Computed values

| compound | system | theory | remark | (+/0) charge transition level below the CBM [eV] | (0/−) charge transition level below the CBM [eV] | (+/0) charge transition level above the VBM [eV] | (0/−) charge transition level above the VBM [eV] |
|---|---|---|---|---|---|---|---|
| substitutional N at the O site in low-density amorphous InGaZnO4 (ρ = 5.24 g/cm³) | O site originally coordinated by two Zn at 1.99 and 2.00 Å and two In at 2.05 and 2.16 Å | DD-PBE0 | a learned potential made the glass; not checked against measurements, and a related check on crystals missed; a single hole may be bound too weakly; one site in one model | 1.26 | 1.63 | 2.40 | 2.04 |